Task: estimate the r²SCAN+rVV10 result for Ba6Si2OS in R-3.
Answer: volume 34.5 Å³ per atom

Q: What does r²SCAN+rVV10 give for Cu₂CoSe₃ in P3̄?
A: The volume is 17.4 Å³ per atom.

Q: What does r²SCAN+rVV10 give for La₂ZnNiS₆ in P1?
A: The volume is 20.9 Å³ per atom.

Q: What does r2SCAN give for Zn₄MoN₄ in I4̄?
A: The volume is 12.3 Å³ per atom.

Task: estimate the r2SCAN result for Si₃O₄ in C2.
Answer: volume 13.9 Å³ per atom

Task: estimate the r²SCAN+rVV10 result for BAsO₃ in R3.
Answer: volume 13.3 Å³ per atom

Q: What does r2SCAN give for zincblende Sn₀.₅Si₀.₅?
A: The volume is 27.2 Å³ per atom.

Q: What does r2SCAN give for Ba2SnGeO6 in Fm-3m?
A: The volume is 13.0 Å³ per atom.

Q: What does r2SCAN give for Mn₃Co₃Si₂ in Pn3̄m?
A: The volume is 11.0 Å³ per atom.

Task: estimate the r2SCAN result for Rb3Y(AsO4)2 in P-3m1.
Answer: volume 17.3 Å³ per atom

Q: What does r2SCAN give for SrCaSc₂O₅ in P4/mmm?
A: The volume is 14.2 Å³ per atom.

Task: estimate the r2SCAN result for BaYZrPdAu in I4mm.
Answer: volume 25.6 Å³ per atom